Calculated properties

triclinic Ac6PdI10 (space group P-1) | r2SCAN+rVV10 | volume per atom: 45.7 Å³/atom
orthorhombic K6Cu3MnTa2Se4S8 (space group Fddd) | r2SCANh | largest atomic magnetic moment: 2.96 μB | magnetisation μ0M: 0.00 T | energy advantage of parallel spin alignment over the best alternative arrangement: -11 meV per magnetic atom